Calculated properties

K3USn2Te6 in C2/m was studied in r²SCAN+rVV10, where its electron effective mass along the b axis equals 2.6 m_0, its effective electron mass in the a direction equals 3.3 m_0 and its effective electron mass along c* equals 32 m_0.

KLi3O12Pa4 in Im-3 was studied in DFT (r2SCAN), where its number of 3p electrons per potassium atom in filled states equals 5.9, its centroid of the occupied K 3p PDOS (E_VBM = 0) equals -11.68 eV, its number of 6d electrons per protactinium atom in filled states equals 1.6, its centroid of the occupied Pa 6d PDOS (E_VBM = 0) equals -2.70 eV, its number of 5f electrons per protactinium atom in filled states equals 1.5 and its centroid of the occupied Pa 5f PDOS (E_VBM = 0) equals -1.43 eV.

Within r²SCAN+U, NiO8V3Zn2 in C2 is found to have a net magnetic moment μ of 0.00 μB per atom.

antifluorite Na2Se was studied in r²SCAN+rVV10 shifted to the HSE06 gap, where its direct absorption edge (α = 10 μm⁻¹) equals 3.85 eV, its direct contribution to the absorption coefficient at 589 nm equals 0.00 per μm and its ideal solar cell efficiency for a 0.5 μm thick absorber with direct absorption only equals 3.9 %.

Ba6O18W3Y2 in R-3m was studied in r²SCAN shifted to the HSE06 gap, where its long-wavelength index of refraction equals 2.08, its electronic dielectric constant equals 4.32, its refractive index n (λ = 589 nm) equals 2.13, its long-wavelength Δn equals 0.044, its Δn(589 nm) equals 0.048 and its Abbe number equals 29.

NaMoO3(IO3) in P21 was studied in r²SCAN shifted to the HSE06 gap, where its direct absorption edge (α = 1 μm⁻¹) equals 4.10 eV, its calculated absorption threshold measured from the band-gap energy equals 0.44 eV, its direct absorption edge (α = 10 μm⁻¹) equals 4.77 eV, its direct contribution to the absorption coefficient at 589 nm equals 0.00 per μm and its ideal solar cell efficiency for a 0.5 μm thick absorber with direct absorption only equals 0.0 %.

Within r²SCAN+U, KCoSnO4 in P2/m is found to have a heat of formation of -1.67 eV atom⁻¹.

CuRh4Zr5 in P4/mmm was studied in DFT (r2SCAN), where its number of 4d electrons per zirconium atom in filled states equals 3.0, its barycentre of the filled part of the Zr 4d band referenced to the Fermi energy equals -2.79 eV, its number of 4d electrons per rhodium atom in filled states equals 8.3, its barycentre of the filled part of the Rh 4d band referenced to the Fermi energy equals -3.25 eV, its number of 3d electrons per copper atom in filled states equals 9.6 and its barycentre of the filled part of the Cu 3d band referenced to the Fermi energy equals -3.30 eV.